Computed values

| Formula | Space group | System | Method | Remark | Result |
|---|---|---|---|---|---|
| Sc2Se | No. 62 | (100) facet, 3.6 Å thin film | PBEsol | - | density of states within about 0.2 eV of the Fermi energy 1.804 states/eV per atom |
| Pd3Au2Al | No. 65 | - | PBEsol | - | bulk modulus B 182 GPa |
| BaFeSi3 | No. 107 | neutral Fe vacancy (VFe), cell size N_atoms = 25 | vdW-DF2 | - | density of states within about 0.4 eV of the Fermi energy 0.573 states/eV per atom |
| CoPd4Ni3 | P3m1 | (11-20) surface, 3.9 Å film | HSE06 | - | net magnetization 0.83 μB per atom |
| C8N4H24BrCl | No. 4 | - | MACE-MPA-0 (machine-learned potential) | - | volume 10.2 Å³ per atom |
| Rb2CaZn2Se4 | No. 12 | - | PBEsol+D3(BJ) | doubtful: it includes the strain energy of another functional's geometry | enthalpy of formation -1.16 eV/atom |
| GaAlAs2 | P3m1 | neutral Al vacancy (site 2 of 3), 48-atom cell, from the pure elements | PET-OMat-S (machine-learned potential) | - | formation energy E_f 3.55 eV |
| KAu2PSe4 | I222 | Si substituting for P, 1 in 4 | HSE06 | - | theoretical largest spacing between adjacent energy levels near the Fermi level 1.229 eV; theoretical E_gap (HOMO-LUMO) 0.000 eV |
| Ba4As | I4/m | K substituting for Ba, 1 in 20 | HISS | - | density of states within about 0.4 eV of the Fermi energy 0.725 states/eV per atom |
| LaTlSeTe | No. 160 | (11-20) facet, 4.5 Å thin film | HSE12s+SOC | - | theoretical min. direct gap 2.592 eV |
| In5Ga3Te3Se5 | No. 1 | neutral Te vacancy (VTe) (site 3 of 3), cell size N_atoms = 32 | r2SCAN+D3(BJ) | - | average outward displacement of the defect's nearest neighbors -0.149 Å; maximum displacement of a host atom from its unrelaxed position 0.599 Å |
| Ta3NbSe8 | No. 44 | - | r2SCAN+D3(BJ) | - | volume 22.3 Å³ per atom |
| InAl2C | P63/mmc | Zn substituting for In, 1 in 8 | r2SCAN+rVV10+SOC | - | substitution energy 0.28 eV |
| BaSrAgSb | No. 216 | Ge-for-Sb substitution (GeSb), substituted fraction x = 1/8 | LDA | doubtful: it includes the strain energy of another functional's geometry | substitution energy 1.03 eV |
| Ti2TaRu6Al3 | No. 164 | (10-10) facet, 11.1 Å thin film | r2SCAN | - | density of states within about 0.2 eV of the Fermi energy 0.429 states/eV per atom |
| Ag8CuIn5 | No. 156 | - | TASK | - | density of states within about 0.4 eV of the Fermi energy 0.284 states/eV per atom |